Simulation summary

the cesium rubidium lead bromide CsRbPb₂Br₆ (space group #123) was studied in PET-MAD-S 1.6 (machine-learned potential), where its lowest q = 0 optical phonon frequency ν_opt (minus sign if imaginary) equals -26.81 cm-1.

Within SevenNet-0 (machine-learned potential), the calcium copper titanium oxide CaCuTiO₄ (space group #107) is found to have a lowest q = 0 optical phonon frequency ν_opt (minus sign if imaginary) of -262.8 cm-1.

Within PET-OMAD-S (machine-learned potential), Ba3In2O5Cl2 (space group I4/mmm) is found to have a lowest q = 0 optical phonon frequency ν_opt (minus sign if imaginary) of 14.53 cm-1.

Within LDA, sodium lanthanum titanate (space group #25) is found to have a lowest q = 0 optical phonon frequency ν_opt (minus sign if imaginary) of 46.72 cm-1.

Within MACE-MPA-0+D3(BJ) (machine-learned potential), Cu₂GaBS₄ (space group #82) is found to have a lowest q = 0 optical phonon frequency ν_opt (minus sign if imaginary) of 82.41 cm-1.

the Mo-Al compound MoAl₂ (space group #123) ((001) biaxial strain, ε_∥ = +1.5%, ε_⊥ = 0) was studied in r2SCAN, where its lowest q = 0 optical phonon frequency ν_opt (minus sign if imaginary) equals 162.8 cm-1.

lithium metagermanate (space group #36) (+0.5% (010) biaxial strain) was studied in rigid-ion Morse (force field), where its lowest q = 0 optical phonon frequency ν_opt (minus sign if imaginary) equals 129.0 cm-1.

Within EAM (force field), FeCu (space group R-3m) is found to have a lowest q = 0 optical phonon frequency ν_opt (minus sign if imaginary) of 94.87 cm-1.

FeCo2Pd (space group Pmmm) was studied in PET-OMat-S (machine-learned potential), where its lowest q = 0 optical phonon frequency ν_opt (minus sign if imaginary) equals 119.4 cm-1.

the barium lead tin oxide BaPbSn₂O₆ (space group #38) was studied in PBE, where its lowest q = 0 optical phonon frequency ν_opt (minus sign if imaginary) equals -53.36 cm-1.

Within PET-OMat-S (machine-learned potential), ZnHgSTe (space group #156) is found to have a lowest q = 0 optical phonon frequency ν_opt (minus sign if imaginary) of 27.31 cm-1.

Within PBE, Ta2ZnSn (space group Pmmm) (+0.8% biaxial strain in the (001) plane) is found to have a lowest q = 0 optical phonon frequency ν_opt (minus sign if imaginary) of -53.39 cm-1.

Within r²SCAN+D3(BJ), the yttrium scandium aluminum nitride YSc₂AlN₄ (space group #139) is found to have a lowest q = 0 optical phonon frequency ν_opt (minus sign if imaginary) of -246.4 cm-1.

SiPN₃ (space group #38) was studied in r2SCAN, where its lowest q = 0 optical phonon frequency ν_opt (minus sign if imaginary) equals 53.75 cm-1, its orientationally averaged electronic relative permittivity ε_r,∞ equals 4.046 and its directionally averaged long-wavelength refractive index equals 2.011.

Within rev-vdW-DF2, 3R-gallium monoselenide (+1.2% (0001) biaxial strain) is found to have a lowest q = 0 optical phonon frequency ν_opt (minus sign if imaginary) of 55.71 cm-1.

Within PBE, Al₂NAs (space group #31) is found to have a lowest q = 0 optical phonon frequency ν_opt (minus sign if imaginary) of 91.82 cm-1.

Within PBEsol, the magnesium zinc sulfide MgZn₃S₄ (space group #156) (under uniaxial strain of -3.6% in the [0001] direction) is found to have a lowest q = 0 optical phonon frequency ν_opt (minus sign if imaginary) of 44.65 cm-1, an orientationally averaged electronic relative permittivity ε_r,∞ of 5.516, a directionally averaged long-wavelength refractive index of 2.349 and an optical birefringence (extraordinary minus ordinary) of -0.033.

Within PBEsol, a sheet of RuNiCl6 (-1% biaxial strain in its plane) is found to have a lowest q = 0 optical phonon frequency ν_opt (minus sign if imaginary) of 117.7 cm-1.

ZrPCl (space group #156) ((0001) biaxial strain, ε_∥ = +2.4%, ε_⊥ = 0) was studied in PBE+D3(BJ), where its lowest q = 0 optical phonon frequency ν_opt (minus sign if imaginary) equals 126.8 cm-1.

Within rev-vdW-DF2, a 2D sheet of WTeSe is found to have a lowest q = 0 optical phonon frequency ν_opt (minus sign if imaginary) of 80.87 cm-1.

Within GFN1-xTB (tight binding), WSSe (space group #160) (+1.5% (0001) biaxial strain) is found to have a lowest q = 0 optical phonon frequency ν_opt (minus sign if imaginary) of 210.8 cm-1.

the strontium lead zirconium oxide SrPbZr₂O₆ (space group #121) (+1.5% (001) biaxial strain) was studied in MACE-MPA-0 (machine-learned potential), where its lowest q = 0 optical phonon frequency ν_opt (minus sign if imaginary) equals -101.0 cm-1.

Experiment gives GaN (P63mc) an electronic permittivity of 5.35 and a refractive index of 2.4 (wurtzite, at 555 nm, 300 K). Within PBEsol, wurtzite GaN (space group P63mc) is found to have a lowest q = 0 optical phonon frequency ν_opt (minus sign if imaginary) of 136.1 cm-1, an orientationally averaged electronic relative permittivity ε_r,∞ of 5.851 and a directionally averaged long-wavelength refractive index of 2.419.

Within PET-OMat-S (machine-learned potential), Ge3Si5C5Sn3 (space group R3m) is found to have a lowest q = 0 optical phonon frequency ν_opt (minus sign if imaginary) of 41.63 cm-1.